DFT results

| Compound | System | Theory | Remark | Mean reaction energy between zero coverage and this coverage [eV] |
|---|---|---|---|---|
| 4H-SiC(0001), with one H on each top Si atom, after adsorbing 12.2 H per nm² | reaction H(g) → H(surface), 0.98 nm² cell | RPBE//r²SCAN+rVV10 | r2SCAN+rVV10 missed its lab check on metals; a rebuilt layer, which a real surface needn't reach; on the hexagonally stacked one of this polytype's two terraces | -2.13 |